PBEsol on HSE06 geometries predicts that the Si self-interstitial in zinc-blende SiGe (an ordered alloy, charge -1, spin 1/2, about C1 symmetry, nucleus: Si with 3 Ge at 2.34 to 2.56 Å and 1 Si at 2.46 Å, part of the defect, 2.55 Å from the atom with the most spin) (remark: the state is in doubt; probably depends on the cell's size; the isotropic part lacks core polarization) has a ²⁹Si isotropic hyperfine coupling constant of -12.4 MHz and an anisotropic ²⁹Si hyperfine constant b (A∥ = a + 2b) of -13.0 MHz.

r2SCAN on HSE06 geometries predicts that Si-site P in quartz (SiO2) (space group #154) (charge 0, spin 1/2, about C2 symmetry, nucleus: Si with 4 O at 1.60 to 1.63 Å, 3.06 Å from the atom with the most spin, mean of 2 alike) (remark: this charge is never the stable one; the isotropic part lacks core polarization) has a ²⁹Si isotropic hyperfine coupling constant of 0.39 MHz and an anisotropic ²⁹Si hyperfine constant b (A∥ = a + 2b) of 0.26 MHz.

DD-PBE0 on HSE06 geometries predicts that Pt on Si's site next to interstitial C in diamond cubic Si (space group Fd-3m) (charge -1, spin 1/2, about Cs symmetry, nucleus: Si with 4 Si at 2.34 to 2.36 Å, 3.24 Å from the atom with the most spin, mean of 2 alike) (remark: the isotropic part lacks core polarization) has a ²⁹Si isotropic hyperfine coupling constant of -36.8 MHz and an anisotropic ²⁹Si hyperfine constant b (A∥ = a + 2b) of -4.01 MHz.

HSE predicts that Si-site Cr in 4H-SiC (4H polytype, charge +1, spin 1/2, on the hexagonal site of Si, about C1 symmetry, nucleus: Si with 4 C at 1.88 to 1.91 Å, 3.1 Å from the atom with the most spin, mean of 3 alike) (remark: the isotropic part lacks core polarization) has a ²⁹Si isotropic hyperfine coupling constant of -17.3 MHz and an anisotropic ²⁹Si hyperfine constant b (A∥ = a + 2b) of -1.16 MHz.

DD-PBE0 on HSE06 geometries predicts that Ti on Si's site next to a vacancy of N in β-Si3N4 (space group P63/m) (charge -2, spin 1/2, on the N site with 3 Si at a mean 1.74 Å, about Cs symmetry, nucleus: Si with 4 N at 1.68 to 1.75 Å, 3.29 Å from the atom with the most spin) (remark: the isotropic part lacks core polarization) has a ²⁹Si isotropic hyperfine coupling constant of -26.1 MHz and an anisotropic ²⁹Si hyperfine constant b (A∥ = a + 2b) of -1.58 MHz.

r2SCAN on HSE06 geometries predicts that interstitial H next to interstitial H in Si2N2O (space group Cmc21) (charge +1, spin 1/2, about C1 symmetry, nucleus: Si with 1 O at 1.61 Å and 3 N at 1.70 to 1.82 Å, 3.35 Å from the atom with the most spin) (remark: this charge is never the stable one; the isotropic part lacks core polarization) has a ²⁹Si isotropic hyperfine coupling constant of 2.28 MHz and an anisotropic ²⁹Si hyperfine constant b (A∥ = a + 2b) of -0.37 MHz.

DD-PBE0 on HSE06 geometries gives a Si vacancy in HfSiO4 (space group #141) (charge -2, spin 1, about C2 symmetry, nucleus: Si with 4 O at 1.62 to 1.63 Å, 3.4 Å from the atom with the most spin, mean of 2 alike) (remark: this charge is never the stable one; the isotropic part lacks core polarization) a ²⁹Si isotropic hyperfine coupling constant of 0.17 MHz and an anisotropic ²⁹Si hyperfine constant b (A∥ = a + 2b) of -0.25 MHz.